Computed values

Formula, Symmetry, Functional, Result
NiRhF6, P312, HSE06 hybrid DFT, largest magnitude of the magnetisation integrated over one Ni-centred atomic sphere 1.77 μ_B; largest magnitude of the magnetisation integrated over one Rh-centred atomic sphere 0.64 μ_B
TiOF, "P4_12_12, #92", HSE06 hybrid DFT, largest magnitude of the magnetisation integrated over one Ti-centred atomic sphere 0.67 μ_B